Calculated properties

Ta(cyclo[CCHCHCHCH]) adsorbed on Si-terminated TaSi2(10-12) by rev-vdW-DF2 → shortest bond from adsorbate Ta to surface Si 2.56 Å, shortest bond from adsorbate Ta to surface Ta 3.16 Å, shortest bond from adsorbate C to surface Si 1.90 Å, longest Ta-C bond length within the adsorbate 2.43 Å, longest C-C bond length within the adsorbate 1.45 Å